Task: estimate the PBEsol ΔSCF on r²SCAN+rVV10 geometries result for a surface Zr atom (bonded to 8 O; 1.9 Å below the adsorbate-free surface's top heavy atom) beside intact adsorbed HCOOH on hydroxylated m-ZrO2(-111) at a bridging OH coverage of 4.5 nm⁻² (coverage 0.75 per nm²) (remark: its lab check passed, but had no case like this; at best metastable, as a reacted form is lower; a bond of the surface opens; less sure for a transition metal in a compound).
Answer: core-level Zr 3d5/2 binding-energy shift (relative to the substrate's own line) 0.20 eV